{"formula": "amorphous SiO2 surface model (OH coverage = 4.1 nm⁻²)", "case": "band of the antisymmetric deformation of CH3 bonded to N (mixed with the antisymmetric deformation of CH3 bonded to C; 5 modes per cell) at the reacting site before the step O-H* + O-Hf(NEtMe)3* → (O)2Hf(NEtMe)2* + HNEtMe (earlier: Hf(NEtMe)4 binds at O-H and loses NEtMe as HNEtMe), 1.5 nm² supercell", "xc": "r2SCAN+rVV10", "remark": "such values missed their lab check in r2SCAN+rVV10; one small patch, and a learned potential made the glass", "ω_harm (lowest mode of the band) [cm^-1]": 1472, "max. harmonic freq. in the band [cm^-1]": 1509}
{"formula": "bare anatase TiO2(001)", "case": "etch step CH3F(g) → CH3 (on 1 O) + F (on 1 Ti) (CH3F breaking its C-F bond), 1.28 nm² cell", "xc": "rev-vdW-DF2//r2SCAN+rVV10", "remark": "not checked against measurements; a higher saddle may lie on the way; the saddle covers only a later part of the step; the saddle covers only part of the step", "reverse barrier [eV]": 2.94}